At the DFT (PBEsol) level, PrScSb (space group I4/mmm) shows a lattice parameter a of 4.401 angstrom, a lattice parameter c of 16.49 angstrom, a ρ_calc of 6.399 g/cm³ and a ⟨d_NN⟩ of 3.086 angstrom.
According to AM05, GeRu2SiTa2 (space group #6) has a DOS within ~0.2 eV of E_F of 0.733 states/eV per atom.
At the WC level, Pb2SnZnTe4 (lead tin zinc telluride) (space group #6) (remark: doubtful: it includes the strain energy of another functional's geometry) shows a ΔH_f of -0.20 eV/atom.
According to r2SCAN+D3(BJ)-ATM, Y3NbO7 (yttrium niobium oxide) (space group #62) has a ΔH_f of -3.67 eV/atom.
At the r2SCAN meta-GGA level, americium dioxide (AmO2) (space group #141) shows a max. atomic spin moment m_s of 5.370 Bohr magnetons.
According to MACE-MPA-0 (machine-learned potential), Ca3GeO5 (space group #215) has a speed of sound (longitudinal, polycrystalline) of 6.120 km s⁻¹, a speed of sound (shear waves, polycrystal) of 2.625 km s⁻¹ and a Debye temperature from elastic constants of 359.5 K.
At the HSE06 hybrid DFT level, intermetallic NbRuCoAl (space group #216) shows a DOS within ~0.2 eV of E_F of 0.223 states/eV per atom, a spin polarization around the Fermi energy of 99.98 % and a max. atomic spin moment m_s of 1.541 Bohr magnetons.
At the MACE-MPA-0 (machine-learned potential) level, CsO8ScTe2 (space group #164) shows a frequency of the lowest Γ-point optical mode (negative values denote imaginary frequencies) of -68.99 cm^-1.
According to PET-OMat-S (machine-learned potential), intermetallic Ta2Ir12AlGa (space group #139) has an average volume per atom of 14.8 Å3/atom.
At the DFT-LDA level, intermetallic Cr3Pt4Cu (space group #123) (remark: not the ground state; doubtful) shows a max. atomic spin moment m_s of 0.000 Bohr magnetons.
At the PET-OMat-S (machine-learned potential) level, RbCrTeO6 (space group P312) shows a bulk modulus K of 48 GPa.
At the rVV10 level, MoNbReSe8W (space group #25) (+1.5% (010) biaxial strain) shows an average volume per atom of 21.9 Å3/atom.